Calculated properties

Fe2Pt2Ni3 (C2/m) was studied in PBEsol, where its average DOS within approximately ±0.2 eV of the Fermi level equals 0.970 states/eV per atom, its spin polarization ratio near the Fermi energy equals -57.05 % and its maximum local spin moment equals 2.772 μB. Al2Ta2Hf(101) (P4/mbm, No. 127) (10.8-Å-thick slab) was studied in BLYP, where its average DOS within approximately ±0.2 eV of the Fermi level equals 0.750 states/eV per atom. Within PBEsol, CoLaPO(100) (P4/nmm, No. 129) (3.9-Å-thick slab) (remark: doubtful) is found to have an average DOS within approximately ±0.2 eV of the Fermi level of 0.511 states/eV per atom. Within r2SCAN+SOC, Cu2AgPt (P4/mmm, No. 123) is found to have an average DOS within approximately ±0.2 eV of the Fermi level of 0.351 states/eV per atom and an average band velocity magnitude at EF of 7.566 10⁵ m/s.